Computed values

## Cd₆S₃SeTe₂ (space group #157)
revPBE+D3 results
calculated energy gap: 0.58 eV

## Co₈Fe₃Pd (space group #10), +2% (010) biaxial strain
DFT-PBEsol results
unit-cell parameter a: 5.102 Å
b-axis lattice constant: 3.421 Å
lattice parameter c: 8.061 Å
theoretical density: 9.273 g/cm3
average nearest-neighbor distance: 2.459 Å
shortest bond length from Pd to its first coordination sphere: 2.547 Å

## Al₅Au₄Cu (space group #187)
MACE-MPA-0 (machine-learned potential) results
remark: doubtful: it relaxed to a cell whose proportions differ from the given one's by over 8%
bulk modulus B: 91 GPa

## Ba₂Mn₂OSb₂ (space group #194), +2% (0001) biaxial strain
DFT-HSE06 results
magnetic moment per atom: 1.43 μB per atom